DFT results

According to rev-vdW-DF2, the reaction Ir(EtCp)(cod)* → Ir(cyclo[CCH2CH2CHCHCH2CH2CH])(EtCp)* + H* on Ir(211) precovered with 7.7 O per nm² (1.82 nm² cell, cod: 1,5-cyclooctadiene) (remark: this method missed its lab check on clean surfaces' barriers; the barrier may be too high, as the path starts above the reactants' lowest state) has a forward barrier Ea,fwd, referenced to the adsorbed reactant of 2.09 eV.

According to optB88-vdW//rev-vdW-DF2, the dmpd (2,4-dimethylpentadienyl) H-loss step Ru(dmpd)2* → Ru(CH3C(CH2)CHC(CH2)CH2)(dmpd)* + H* on Ru(10-15) precovered with 5.9 CO per nm² (1.69 nm² cell, dmpd: 2,4-dimethylpentadienyl) (remark: the same calculation in rev-vdW-DF2 missed its lab check on clean surfaces' barriers) has a forward barrier Ea,fwd, referenced to the adsorbed reactant of 0.41 eV.

According to RPBE//rev-vdW-DF2, the reaction H2* → 2 H* on Rh(211) precovered with 2.2 hfac per nm² (1.78 nm² cell, hfac: hexafluoroacetylacetonate) (remark: it may split as it lands; the search may have missed a lower arrangement of the layer; the reactant is unbound in this method, so this means little) has a forward barrier Ea,fwd, referenced to the adsorbed reactant of 0.03 eV.

According to r2SCAN+rVV10//rev-vdW-DF2, the elementary step *Al(N(CH3)2)2Cl → *Al(N(CH3)2)Cl + *N(CH3)2 over the Al-terminated NiAl (100) facet (remark: the same calculation in rev-vdW-DF2 missed its lab check) has a forward barrier Ea,fwd, referenced to the adsorbed reactant of 0.95 eV and a transition-state energy referenced to the vapour-phase reactant of -2.86 eV.

At the optB88-vdW//rev-vdW-DF2 level, HCHO* → CH2* + O* on Mo(110) precovered with 1.7 C6H6/nm² (1.75 nm² surface supercell) (remark: the same calculation in rev-vdW-DF2 missed its lab check on clean surfaces' barriers) shows a forward barrier Ea,fwd, referenced to the adsorbed reactant of 0.43 eV and an activation barrier for the back reaction starting from separately adsorbed products of 2.04 eV.

At the optB88-vdW//rev-vdW-DF2 level, the reaction Ru(tmm)(CO)3* → Ru(CH2C(CH)CH2)(CO)3* + H* on Al/Ru-terminated RuAl(110) (tmm: trimethylenemethane) (remark: the same calculation in rev-vdW-DF2 missed its lab check; a pose with a barely broken bond is lower) shows a forward barrier Ea,fwd, referenced to the adsorbed reactant of 0.40 eV.